Simulation summary

compound, symmetry, theory, heat of formation [eV per atom]
tetragonal ordered LaFeGe0.5Si0.5, "P4mm, #99", r2SCAN meta-GGA, -0.48